Computed values

[r2SCAN+rVV10//rev-vdW-DF2] O2(ads) → 2 O(ads) on acac-covered Ru(0001) (1.9 ligands nm⁻²), 1.59 nm² cell, acac: acetylacetonate (remark: the same calculation in rev-vdW-DF2 missed its lab check on clean surfaces' barriers; no saddle, as the path falls straight to the products): energy of the proposed path's top above the separately adsorbed products = 3.82 eV
[optB88-vdW//rev-vdW-DF2] surface reaction SiH4_ads → SiH3_ads + H_ads on Mo(110) with 8.9 × 10¹⁴ cm⁻² of preadsorbed Cl, simulation cell of 1.12 nm² in the surface plane (remark: the same calculation in rev-vdW-DF2 missed its lab check on clean surfaces' barriers; the layer rearranges into a higher form than its reference, and a lower one may exist; the barrier may be far too high, as the top wasn't joined to the reactant; getting through the layer probably has a higher barrier; no saddle, as the path falls straight to the products): energy of the proposed path's top above the separately adsorbed products = 0.24 eV, energy of the proposed path's top relative to the gas-phase reactant = 0.44 eV